[LDA on rescaled PBEsol geometries] TiN (Fm-3m), close-packed A-type ledge, whose riser is a square microfacet, on the (111) face (nitrogen termination), unreconstructed, one layer high, from the vicinal (113) surface with terraces 4.3 Å wide, lowest-energy edge termination in PBEsol at midway chemical potentials, whose least coordinated atom is N with 3 neighbours, with 0.33 fewer N atoms per period than the crystal and its terraces would have (remark: such dipoles came out smaller than the few measured ones): step-edge dipole p_step per unit cell along the step (positive if the work function drops) = 0.964 D
[r²SCAN+rVV10 on rescaled PBEsol geometries] Nb (Im-3m), step edge parallel to [1-11] between (110) terraces, unreconstructed, one layer high, from the vicinal (6 5 -1) surface with terraces 14.8 Å wide (remark: such dipoles came out smaller than the few measured ones): step-edge dipole p_step per unit cell along the step (positive if the work function drops) = 0.324 D
[RPBE on rescaled PBEsol geometries] NiSi2, densely packed, square-faceted A step on the (111) facet, fluorite structure, unreconstructed, terrace ending in a whole Si-Ni-Si layer, one layer high, from the vicinal (112) surface with terraces 8.8 Å wide, third lowest-energy edge termination in PBEsol at midway chemical potentials, whose least coordinated atom is Ni with 4 neighbours, with 1 fewer Si atom per period than the crystal and its terraces would have (remark: rough, as it depends on the slab's thickness; such dipoles came out smaller than the few measured ones): step-edge dipole p_step per unit cell along the step (positive if the work function drops) = 0.133 D
[r²SCAN+rVV10 on rescaled PBEsol geometries] Cu (Fm-3m), step along [011] on the (100) surface, unreconstructed, one layer high, from the vicinal (7 -1 1) surface with terraces 8.8 Å wide (remark: rough, as it depends on the slab's thickness; such dipoles came out smaller than the few measured ones): step-edge dipole p_step per unit cell along the step (positive if the work function drops) = 0.043 D
[LDA on rescaled PBEsol geometries] Mo (Im-3m), step along [-111] on the (211) surface, unreconstructed, one layer high, from the vicinal (734) surface with terraces 15.5 Å wide (remark: such dipoles came out smaller than the few measured ones): step-edge dipole p_step per unit cell along the step (positive if the work function drops) = -0.045 D
[r²SCAN+rVV10 on rescaled PBEsol geometries] Rh (Fm-3m), step edge parallel to [011] between (100) terraces, unreconstructed, one layer high, from the vicinal (11 -1 1) surface with terraces 14.7 Å wide (remark: such dipoles came out smaller than the few measured ones): step-edge dipole p_step per unit cell along the step (positive if the work function drops) = 0.119 D
[RPBE on rescaled PBEsol geometries] Ta (Im-3m), step edge parallel to [001] between (110) terraces, unreconstructed, one layer high, from the vicinal (210) surface with terraces 7.0 Å wide (remark: such dipoles came out smaller than the few measured ones): step-edge dipole p_step per unit cell along the step (positive if the work function drops) = 0.447 D
[r²SCAN+rVV10 on rescaled PBEsol geometries] MoSi2, step edge parallel to [1-11] between (110) terraces, C11b structure, unreconstructed, one layer high, from the vicinal (2 1 -1) surface with terraces 5.9 Å wide, third lowest-energy edge termination in PBEsol at midway chemical potentials, whose least coordinated atom is Mo with 5 neighbours, with 1 fewer Si atom per period than the crystal and its terraces would have (remark: such dipoles came out smaller than the few measured ones): step-edge dipole p_step per unit cell along the step (positive if the work function drops) = 0.338 D
[RPBE on rescaled PBEsol geometries] NiAl (Pm-3m), step along [010] on the Al-ended (100) surface, unreconstructed, one layer high, from the vicinal (301) surface with terraces 8.6 Å wide, lowest-energy edge termination in PBEsol at midway chemical potentials, whose least coordinated atom is Al with 8 neighbours, with 0.5 fewer Al atoms per period than the crystal and its terraces would have (remark: such dipoles came out smaller than the few measured ones): step-edge dipole p_step per unit cell along the step (positive if the work function drops) = -0.161 D
[LDA on rescaled PBEsol geometries] WSi2, step edge parallel to [1-10] between (110) terraces, C11b structure, unreconstructed, one layer high, from the vicinal (3 3 -2) surface with terraces 11.7 Å wide, third lowest-energy edge termination in PBEsol at midway chemical potentials, whose least coordinated atom is W with 5 neighbours, with 1 fewer Si atom per period than the crystal and its terraces would have (remark: such dipoles came out smaller than the few measured ones): step-edge dipole p_step per unit cell along the step (positive if the work function drops) = 0.352 D
[PBEsol] Ru (P63/mmc), alternating A- and B-type close-packed steps on the (0001) surface, unreconstructed, one layer high, from the vicinal (0 1 -1 12) surface with terraces 14.0 Å wide, mean of two alternating steps (remark: such dipoles came out smaller than the few measured ones): step-edge dipole p_step per unit cell along the step (positive if the work function drops) = 0.197 D
[RPBE on rescaled PBEsol geometries] Al3Sc, densely packed, square-faceted A step on the (111) facet, L12 structure, unreconstructed, one layer high, from the vicinal (223) surface with terraces 11.6 Å wide, lowest-energy edge termination in PBEsol at midway chemical potentials, whose least coordinated atom is Sc with 7 neighbours, with 0.33 more Sc atoms per period than the crystal and its terraces would have (remark: such dipoles came out smaller than the few measured ones): step-edge dipole p_step per unit cell along the step (positive if the work function drops) = 0.538 D
[PBEsol] Ir (Fm-3m), step edge parallel to [011] between (100) terraces, unreconstructed, one layer high, from the vicinal (7 -1 1) surface with terraces 9.5 Å wide (remark: such dipoles came out smaller than the few measured ones): step-edge dipole p_step per unit cell along the step (positive if the work function drops) = 0.122 D
[LDA on rescaled PBEsol geometries] Al (Fm-3m), step edge parallel to [011] between (100) terraces, unreconstructed, one layer high, from the vicinal (5 -1 1) surface with terraces 7.1 Å wide (remark: such dipoles came out smaller than the few measured ones): step-edge dipole p_step per unit cell along the step (positive if the work function drops) = 0.038 D
[RPBE on rescaled PBEsol geometries] Co (P63/mmc), alternating A- and B-type close-packed steps on the (0001) surface, unreconstructed, one layer high, from the vicinal (01-14) surface with terraces 4.2 Å wide, mean of two alternating steps (remark: such dipoles came out smaller than the few measured ones): step-edge dipole p_step per unit cell along the step (positive if the work function drops) = 0.152 D
[r²SCAN+rVV10 on rescaled PBEsol geometries] CoSi2, densely packed, square-faceted A step on the (111) facet, fluorite structure, unreconstructed, terrace ending in a whole Si-Co-Si layer, one layer high, from the vicinal (112) surface with terraces 8.7 Å wide, second lowest-energy edge termination in PBEsol at midway chemical potentials, whose least coordinated atom is Si with 5 neighbours, stoichiometric (remark: such dipoles came out smaller than the few measured ones): step-edge dipole p_step per unit cell along the step (positive if the work function drops) = 0.291 D
[PBEsol] RuAl (Pm-3m), step running parallel to [011] on Al-terminated (100) terraces, unreconstructed, one layer high, from the vicinal (6 -1 1) surface with terraces 12.6 Å wide, second lowest-energy edge termination in PBEsol at midway chemical potentials, whose least coordinated atom is Al with 4 neighbours, with 1 more Al atom per period than the crystal and its terraces would have (remark: such dipoles came out smaller than the few measured ones): step-edge dipole p_step per unit cell along the step (positive if the work function drops) = -0.635 D
[LDA on rescaled PBEsol geometries] W (Im-3m), step edge parallel to [001] between (110) terraces, unreconstructed, one layer high, from the vicinal (320) surface with terraces 11.2 Å wide (remark: such dipoles came out smaller than the few measured ones): step-edge dipole p_step per unit cell along the step (positive if the work function drops) = 0.272 D